Computed values

crystal, symmetry, method, "near-Fermi-level density of states (DOS, window half-width ≈ 0.2 eV) [states/eV per atom]"
Lu2Pt5Si2, P4/mmm, HSEsol, 0.250